HSE06 on r2SCAN geometries predicts that an In atom (with a share of the trapped electrons; neighbours O at 2.08, 2.20, 2.34 and 2.37 Å; nearest metal In at 2.94 Å; 1.63 Å from the defect) at an O vacancy (charge 0; the missing O was bonded to 3 In; nearest metals In at 1.6 Å, In at 2.0 Å, In at 2.2 Å, Ga at 3.0 Å and Zn at 3.2 Å) in amorphous indium gallium zinc oxide with an atomic ratio of In:Ga:Zn = 4:2:3 (remark: such values missed their lab check, which had only other elements; a learned potential made the glass) has a C_Q(¹¹⁵In) of -260 MHz and an asymmetry η_Q of the quadrupole coupling tensor of 0.47. r2SCAN with semicore states predicts that an In atom (bonded to 4 O at 2.02 to 2.17 Å) in amorphous InGaZnO4 of low density (5.24 g/cm³) (defect-free, quenched sample 4) (remark: such values missed their lab check, which had only other elements; a learned potential made the glass) has a C_Q(¹¹⁵In) of 369 MHz. HSE06 on r2SCAN geometries gives an In atom (bonded to 5 O; 2.61 Å from the defect) at an O vacancy holding two H (charge +2; as one H on metal and a hydroxyl; the missing O was bonded to 1 In and 3 Zn; nearest metals Zn at 1.7 Å, Zn at 2.2 Å, Zn at 2.2 Å, In at 2.5 Å and Zn at 3.0 Å) in amorphous indium gallium zinc oxide with an atomic ratio of In:Ga:Zn = 2:1:3 (remark: such values missed their lab check, which had only other elements; a learned potential made the glass) a C_Q(¹¹⁵In) of -232 MHz. LAK on r2SCAN geometries gives an In atom (bonded to 6 O; 3.94 Å from the defect) at interstitial H (charge -1; as H on metal; nearest metals Zn at 1.7 Å, In at 2.1 Å, Ga at 2.2 Å, In at 3.2 Å and In at 3.7 Å) in amorphous indium gallium zinc oxide with an atomic ratio of In:Ga:Zn = 4:1:1 (remark: such values missed their lab check, which had only other elements; a learned potential made the glass; usually not the lowest form at this charge; includes a lasting rearrangement of the glass) a C_Q(¹¹⁵In) of 90 MHz. HSE06 on r2SCAN geometries gives an In atom (bonded to 6 O; 3.34 Å from the defect) at interstitial H (charge -1; as H on metal; nearest metals Zn at 1.5 Å, Ga at 2.1 Å, In at 3.3 Å, Zn at 3.4 Å and Ga at 3.5 Å) in amorphous In-Ga-Zn oxide (In:Ga:Zn = 1:2:1) (remark: such values missed their lab check, which had only other elements; a learned potential made the glass; usually not the lowest form at this charge; includes a lasting rearrangement of the glass) a C_Q(¹¹⁵In) of 187 MHz. r²SCAN predicts that an In atom (bonded to 6 O; 2.63 Å from the defect) at interstitial H (charge +1; as a hydroxyl; nearest metals In at 2.5 Å, In at 2.6 Å, Ga at 2.6 Å, In at 2.6 Å and In at 2.7 Å) in non-crystalline In-Ga oxide of metal composition In:Ga = 2:1 (remark: such values missed their lab check, which had only other elements; a learned potential made the glass) has a C_Q(¹¹⁵In) of -133 MHz and an asymmetry η_Q of the quadrupole coupling tensor of 0.59. LAK on r2SCAN geometries gives an In atom (bonded to 6 O at 2.09 to 2.44 Å) in non-crystalline In-Zn oxide of metal composition In:Zn = 1:3 (defect-free, quenched sample 4) (remark: such values missed their lab check, which had only other elements; a learned potential made the glass; the sign means little, as η is near 1) a C_Q(¹¹⁵In) of -196 MHz. r²SCAN predicts that an In atom (bonded to 5 O; to 6 O without the defect; 3.41 Å from the defect) at interstitial H (charge -1; as a hydroxyl; nearest metals In at 2.7 Å, In at 2.9 Å, In at 2.9 Å, In at 3.0 Å and In at 3.2 Å) in amorphous In2O3 (remark: such values missed their lab check, which had only other elements; a learned potential made the glass; the structure isn't a minimum in HSE06; it may ionize in a larger cell; metals trap two of the electrons, and in HSE06 such forms are almost never as stable as charge +1; includes a lasting rearrangement of the glass) has a C_Q(¹¹⁵In) of 224 MHz and an asymmetry η_Q of the quadrupole coupling tensor of 0.43.